Calculated properties

With r²SCAN, we obtain for BaB<sub>2</sub>S<sub>4</sub> in Cc, No. 9 a phonon frequency ω of the mode with the highest Raman intensity of 398 cm⁻¹, an area percentage of the strongest Raman peak of 9, a Raman efficiency dS/dΩ of the most intense line of 84 ×10⁻⁹ per cm per sr, a summed Raman efficiency ΣS_i (all peaks) of 930 ×10⁻⁹ per cm per sr and an average high-frequency dielectric constant ε<sub>∞</sub> of 4.53.
Calculations on half-Heusler TaFeSb with r²SCAN yield a phonon frequency ω of the mode with the highest Raman intensity of 182 cm⁻¹, an area percentage of the strongest Raman peak of 79, a Raman efficiency dS/dΩ of the most intense line of 6500 ×10⁻⁹ per cm per sr, a summed Raman efficiency ΣS_i (all peaks) of 8300 ×10⁻⁹ per cm per sr and an average high-frequency dielectric constant ε<sub>∞</sub> of 19.40.
With r²SCAN+rVV10 and r²SCAN, we obtain for MoSe<sub>2</sub> in P-6m2, No. 187 a phonon frequency ω of the mode with the highest Raman intensity of 246 cm⁻¹, an area percentage of the strongest Raman peak of 70, a Raman efficiency dS/dΩ of the most intense line of 1700 ×10⁻⁹ per cm per sr, a summed Raman efficiency ΣS_i (all peaks) of 2500 ×10⁻⁹ per cm per sr and an average high-frequency dielectric constant ε<sub>∞</sub> of 11.19. Experimentally, MoSe2 (2H, P63/mmc) has an electronic permittivity of 17.1 (in the basal plane, infrared reflectivity).
With r²SCAN+rVV10 and r²SCAN, we obtain for CsDySiS<sub>4</sub> in P2<sub>1</sub>2<sub>1</sub>2<sub>1</sub>, No. 19 a phonon frequency ω of the mode with the highest Raman intensity of 407 cm⁻¹, an area percentage of the strongest Raman peak of 38, a Raman efficiency dS/dΩ of the most intense line of 330 ×10⁻⁹ per cm per sr, a summed Raman efficiency ΣS_i (all peaks) of 870 ×10⁻⁹ per cm per sr and an average high-frequency dielectric constant ε<sub>∞</sub> of 4.33.
Calculations on full-Heusler Co<sub>2</sub>HfSn with r²SCAN yield a phonon frequency ω of the mode with the highest Raman intensity of 202 cm⁻¹.
Calculations on AgGaGeSe<sub>4</sub> in I-4, No. 82 with r²SCAN+rVV10 and r²SCAN yield a phonon frequency ω of the mode with the highest Raman intensity of 178 cm⁻¹, an area percentage of the strongest Raman peak of 29, a Raman efficiency dS/dΩ of the most intense line of 4900 ×10⁻⁹ per cm per sr, a summed Raman efficiency ΣS_i (all peaks) of 17000 ×10⁻⁹ per cm per sr and an average high-frequency dielectric constant ε<sub>∞</sub> of 7.71.
Calculations on Bi<sub>14</sub>MoO<sub>24</sub> in P1, No. 1 with r²SCAN yield a phonon frequency ω of the mode with the highest Raman intensity of 143 cm⁻¹, an area percentage of the strongest Raman peak of 30, a Raman efficiency dS/dΩ of the most intense line of 1400 ×10⁻⁹ per cm per sr, a summed Raman efficiency ΣS_i (all peaks) of 4600 ×10⁻⁹ per cm per sr and an average high-frequency dielectric constant ε<sub>∞</sub> of 5.18.
Calculations on Ba<sub>5</sub>OSe<sub>4</sub> in I4, No. 79 with r²SCAN+rVV10 and r²SCAN yield a phonon frequency ω of the mode with the highest Raman intensity of 82 cm⁻¹, an area percentage of the strongest Raman peak of 33, a Raman efficiency dS/dΩ of the most intense line of 76 ×10⁻⁹ per cm per sr, a summed Raman efficiency ΣS_i (all peaks) of 230 ×10⁻⁹ per cm per sr and an average high-frequency dielectric constant ε<sub>∞</sub> of 4.71.
Calculations on W<sub>2</sub>SeS<sub>3</sub> in P-6m2, No. 187 with r²SCAN+rVV10 and r²SCAN yield a phonon frequency ω of the mode with the highest Raman intensity of 352 cm⁻¹, an area percentage of the strongest Raman peak of 33, a Raman efficiency dS/dΩ of the most intense line of 1400 ×10⁻⁹ per cm per sr, a summed Raman efficiency ΣS_i (all peaks) of 4300 ×10⁻⁹ per cm per sr and an average high-frequency dielectric constant ε<sub>∞</sub> of 11.00.
Calculations on Y<sub>3</sub>Ag<sub>3</sub>TeS<sub>8</sub> in R-3m, No. 166 with r²SCAN yield a phonon frequency ω of the mode with the highest Raman intensity of 204 cm⁻¹, an area percentage of the strongest Raman peak of 32, a Raman efficiency dS/dΩ of the most intense line of 1100 ×10⁻⁹ per cm per sr, a summed Raman efficiency ΣS_i (all peaks) of 3500 ×10⁻⁹ per cm per sr and an average high-frequency dielectric constant ε<sub>∞</sub> of 7.42.
With r²SCAN+rVV10 and r²SCAN, we obtain for CuAu-ordered InAlAs2 in P-4m2 a phonon frequency ω of the mode with the highest Raman intensity of 75 cm⁻¹, an area percentage of the strongest Raman peak of 37, a Raman efficiency dS/dΩ of the most intense line of 1700 ×10⁻⁹ per cm per sr, a summed Raman efficiency ΣS_i (all peaks) of 4700 ×10⁻⁹ per cm per sr and an average high-frequency dielectric constant ε<sub>∞</sub> of 9.79.
Calculations on α-AlF3 in R-3c with r²SCAN yield a phonon frequency ω of the mode with the highest Raman intensity of 188 cm⁻¹, an area percentage of the strongest Raman peak of 93, a Raman efficiency dS/dΩ of the most intense line of 13 ×10⁻⁹ per cm per sr, a summed Raman efficiency ΣS_i (all peaks) of 14 ×10⁻⁹ per cm per sr and an average high-frequency dielectric constant ε<sub>∞</sub> of 1.93.